DFT results

When substitutional Zr_Ti at the 180° domain boundary on (100) in tetragonal BaTiO3 (under SrTiO3 epitaxial constraint on a and b, charge state 0, defect at (0.5, 0.5, 0.5) in paraelectric-cell coordinates, wall area per defect 65 Å², wall advancing as a flat plane) is calculated with r²SCAN on r²SCAN+rVV10 geometries (remark: not checked against measurements), the ΔE‡ of the domain-wall step through the defect, easier direction is 0.180 eV, the energy barrier for the DW to step through the point defect, hard direction of motion is 0.180 eV, the overall activation energy for the domain wall to cross the defect, easier direction is 0.339 eV, the maximum cumulative energy rise as the domain wall passes the defect, harder direction is 0.340 eV and the clean-wall barrier for an equal wall area is 0.312 eV.
When the loss of one H atom from adsorbed CH3N(CH3)CH2CH2NCH3 to the Ni/Si-terminated NiSi(111) surface, leaving CH3NCH2CHN(CH3)CH3* and H* is calculated with optB88-vdW//rev-vdW-DF2 (remark: the same calculation in rev-vdW-DF2 missed its lab check), the energy barrier for the surface reaction from the adsorbed initial state is 1.39 eV.
We ran DFT-LDA on polar o-ZrO2 (Pca2_1) with a cation sublattice that is 12.5% Ta and 3.12% vacant, the vacancies compensating the Ta (fully relaxed (zero stress), one Zr27Ta4O64 SQS realization, single ferroelectric domain, Voigt axes 1 ∥ long lattice vector and 3 ∥ P counted from fluorite) (remark: not checked against measurements) and found that its elastic stiffness C44 is 77 GPa, its elastic stiffness C55 is 88 GPa and its elastic stiffness C66 is 123 GPa.
We ran r²SCAN-D4//PBE0-D3(BJ) on gaseous Ni(OAc)2 (remark: a ground state's spin is unsure) and found that its ΔE(BS singlet − triplet) is -6.3 kJ/mol.
We ran r2SCAN meta-GGA on polar orthorhombic (Pca21) HfO2 with Ta on 6.25% of the cation sites and N on 3.12% of the anion sites (stress-free, one quasi-random Hf30Ta2O62N2 cell, uniform polarization reversal with the polar and spacer layers swapping roles) (remark: the same calculation in r2SCAN+rVV10 missed its lab check; real films switch at far lower fields) and found that its forward intrinsic coercive field (maximum-slope estimate from the switching path) is 19.8 MV/cm and its backward intrinsic coercive field (maximum-slope estimate from the switching path) is 16.5 MV/cm.
We ran r²SCAN+rVV10 on TiO2 (rutile, 12 f.u.) with Ga-for-Ti substitution (×3) and interstitial Ga (×1) (relaxed to zero stress, lowest-energy configuration sampled, SG P1) (remark: not checked against measurements; the rutile cell can't hold a distortion that may lower it) and found that its fractional contribution of oxygen to the valence band edge is 0.98, its normalised weight w_Ti at the conduction band edge is 0.94 and its normalised weight w_O at the conduction band edge is 0.05.
We ran DFT-LDA on Ca3Sn2O7 (Ruddlesden-Popper) (Cmc2_1 (No. 36), relaxed to zero stress, a ≤ b along the ideal RP parent axes) (remark: the same calculation in r2SCAN+rVV10 missed its lab check) and found that its soft-mode frequency ωs in the a direction is 179 cm-1, its soft phonon frequency for polarization along b is 179 cm-1, its soft TO mode frequency for E ∥ c is 95 cm-1, its soft-mode fraction of the ionic dielectric constant along a is 0.17, its b-axis soft-mode contribution normalized to the b-axis ionic dielectric constant is 0.17 and its c-axis soft-mode contribution normalized to the c-axis ionic dielectric constant is 0.13.
When Br migration by the interstitial mechanism in bixbyite In2O3 in Ia-3 (path: the lowest for long-range travel, charge +1) is calculated with DFT (PBEsol) (remark: a rival form or path lies close; not checked against measurements), the migration volume (positive if pressure raises the barrier) is 0.4 Å³, the lowest slope of migration energy vs. tensile biaxial strain in the (001) plane among hop orientations is -77 meV/%, the rate of change of the diffusion barrier with equibiaxial tensile strain in the (001) plane, highest value over orientations is 97 meV/%, the lowest (signed) strain coefficient of the migration energy among orientations, under uniaxial tension along [110] is -51 meV/% and the max. dE_m/dε over orientations (uniaxial stress ∥ [110], tensile ε > 0) is 61 meV/%.